DFT results

LDA gives ZrGa₂ (Cmmm) (remark: doubtful: it includes the strain energy of another functional's geometry) a heat of formation of -0.62 eV/atom. PBE predicts that an ordered Ta₀.₅Nb₀.₅Sb(100) slab (Imm2) (9.2 Å film) (remark: doubtful: it includes the strain energy of another functional's geometry) has a specific surface energy of 1.67 J/m2. PBEsol gives a TaB(001) slab (Cmcm) (4.7 Å film) an electron work function of 3.98 eV. Experiment gives TaB (Cmcm) a work function of 2.9 eV. LDA gives an In substitutional on Mo (InMo) (site 1 of 2) in δ-MoN (P6₃mc) (1 in 16) an energy of substitution of 4.06 eV. r2SCAN predicts that a neutral missing Zr atom (VZr) (site 2 of 2) in ordered Hf₀.₂₅Zr₀.₇₅O₂ (I-42m) (24-atom cell) has a total spin magnetic moment of the cell of 4 μB and a maximum spin magnetic moment on a single atom of 0.651 μB. SevenNet-l3i5 (machine-learned potential) predicts that MnVO₄ (Cmmm) has a mean atomic volume of 10.0 Å^3/atom. PBE+D3(BJ) predicts that a Sn substitutional on Sb (SnSb) (site 1 of 3) in BiSb₃Se₂Te₄ (R3m) (11.1% Sn) has an a of 4.214 Å, a c of 58.71 Å, a mean dopant–neighbour distance over the 6 closest atoms of 3.074 Å and a volume change per atom of -0.121 %. optB86b-vdW predicts that a B2 FeAl(110) slab (8.2 Å film) has an electron work function of 4.70 eV. PET-OMAD-S (machine-learned potential) predicts that Na₃PSe₄ (P-42₁c) has a modulus of rigidity (Hill average) of 10.40 GPa, a VRH Young's modulus of 27.05 GPa, an elastic stiffness coefficient c11 of 39.31 GPa, an elastic stiffness coefficient c12 of 13.73 GPa, an elastic stiffness coefficient c13 of 14.92 GPa and an elastic stiffness coefficient c33 of 38.42 GPa. PBEsol predicts that a Se(110) slab (Pbam) (10.9 Å film) has an electron work function of 4.94 eV. In the lab, Se (phase not stated) shows a work function of 5.9 eV (clean surface in vacuum). PET-OMAD-S (machine-learned potential) predicts that an ordered Ga₀.₆Al₀.₄Sb(100) slab (Imm2) (8.7 Å film) has a specific surface energy of 0.55 J/m2. PBE predicts that a ZrNb₂(010) slab (Fmmm) (14.8 Å film) has an average nearest-neighbour interatomic distance of 2.824 Å, a slab thickness d between the centres of the outermost atoms of 12.56 Å and a shortest nearest-neighbor distance of 2.718 Å. rVV10 gives Cl substituting for S (site 3 of 4) in WMo3S4Te4 (P3m1) (1 in 16) an energy of substitution of 0.72 eV. PET-OMAD-S (machine-learned potential) predicts that LiAlS2 (R3m) has a modulus of rigidity (Hill average) of 19.66 GPa, a VRH Young's modulus of 51.25 GPa, an elastic stiffness coefficient c11 of 91.88 GPa, an elastic stiffness coefficient c12 of 38.36 GPa, an elastic stiffness coefficient c13 of 21.71 GPa and an elastic stiffness coefficient c33 of 59.25 GPa. PBEsol gives a neutral missing O atom (VO) (site 4 of 4) in Na₂GaAlO₄ (Pc) (32-atom cell, from the pure elements) a formation energy of 4.36 eV. RPBE predicts that D022-TiGa3 (I4/mmm) has a density of electronic states g(E) within roughly 0.2 eV on either side of the Fermi level of 0.361 states/eV per atom and a mean magnitude of the group velocity on the Fermi surface of 5.508 10⁵ m/s. revPBE predicts that an Al substitutional on Sn (AlSn) (site 1 of 2) in a sheet of CdSn₃O₄ (16.7% Al) (remark: doubtful) has an electron work function of 4.23 eV. PBE gives a neutral Mg-on-S antisite (site 4 of 6) in MgCd3Zn2S6 (P3m1) (36-atom cell) an average outward relaxation of the first-neighbor shell around the defect of 0.907 Å and a largest displacement of a host atom of 1.503 Å. AM05 predicts that As substituting for O (site 4 of 6) in La3YO6 (P3m1) (1 in 18) has a total spin magnetic moment of the cell of 1.001 μB and a maximum spin magnetic moment on a single atom of 0.295 μB. LDA predicts that a ZnAl₃C₃(11-20) slab (R3m) (8.4 Å film) has an electron work function of 4.97 eV. PBE predicts that Al₁₃Os₄ (C2/m) has a density of electronic states g(E) within roughly 0.4 eV on either side of the Fermi level of 0.253 states/eV per atom. r2SCAN gives Al5N2P2As (R3m) a density of electronic states g(E) within roughly 0.4 eV on either side of the Fermi level of 0.052 states/eV per atom. PBE predicts that a neutral missing N atom (VN) (site 7 of 8) in ordered Ge₁.₅Si₁.₅N₄ (Pm) (28-atom cell, from the pure elements) (remark: doubtful: it includes the strain energy of another functional's geometry) has a formation energy of 1.91 eV. PBE gives a SiO₂(100) slab (I4₁/amd) (7.1 Å film) an average nearest-neighbour interatomic distance of 1.708 Å, a slab thickness d between the centres of the outermost atoms of 5.506 Å and a shortest nearest-neighbor distance of 1.634 Å. r2SCAN predicts that AgAuNi₄Sn₄ (Pm) has a heat of formation of -0.13 eV/atom. r2SCAN predicts that a Sc substitutional on Ta (ScTa) in TiTaSi₄ (F222) (25% Sc) has an a of 4.833 Å, a unit-cell parameter b of 8.320 Å, a c of 8.611 Å, a mean dopant–neighbour distance over the 10 closest atoms of 2.730 Å and a volume change per atom of 1.474 %. r2SCAN predicts that a B substitutional on C (BC) in ordered Hf₀.₅Zr₀.₅C (R-3m) (1 in 32) (remark: doubtful: the k-mesh, or the interpolation on it, may be too coarse) has a density of electronic states g(E) within roughly 0.4 eV on either side of the Fermi level of 0.110 states/eV per atom. PBEsol predicts that a sheet of BiSbTe3 has an E_vac − E_CBM of 4.38 eV. PBEsol predicts that a Zn substitutional on Mg (ZnMg) in MgCr₂O₄ (I4₁/amd) (1 in 4) has a total spin magnetic moment of the cell of 0.001 μB and a maximum spin magnetic moment on a single atom of 2.703 μB. LDA gives a Bi substitutional on Se (BiSe) (site 3 of 3) in a sheet of ordered Sb₂Se₁.₅Te₁.₅ (1 in 6) (remark: doubtful) a theoretical maximum bandgap in the neighbourhood of the Fermi energy of 0.459 eV. PET-OMAD-S (machine-learned potential) gives the (010) surface of PtNiSi2 (Pmc21) (5.9 Å film) a specific surface energy of 2.21 J/m2. PBEsol gives the (100) surface of PdNiGe2 (Pmn21) (7.0 Å film) an average nearest-neighbour interatomic distance of 2.364 Å, a slab thickness d between the centres of the outermost atoms of 5.239 Å and a shortest nearest-neighbor distance of 2.286 Å.